With ωB97X-D3(BJ), we obtain for the gas-phase ligand exchange Ir(acac)(CO)2 + SiCl4 → IrCl(CO)2 + SiCl3OC(CH3)(CHC(CH3)(O)) (acac: acetylacetonate) a 298 K reaction entropy at 1 bar of 33.7 J/(mol K).

Calculations on the gas-phase protolysis Pt(MeCp)(CH3)F2 + HF → Pt(MeCp)F3 + CH4 with ωB97X-D3(BJ) yield a 298 K reaction entropy at 1 bar of -2.2 J/(mol K) and a change in zero-point energy on reaction of 1.4 kJ/mol.